{"compound": "(11-20) Ba1 F1 N1 Sr1 surface", "space_group": "R3m", "system": "7.7-Å-thick slab", "method": "DFT (PBEsol)", "VBM depth below vacuum [eV]": 2.17}